Bi<sub>2</sub>In<sub>2</sub>Pd<sub>3</sub> (C2/m) by DFT-r2SCAN → average distance from the Pd site to its first coordination shell 2.868 Å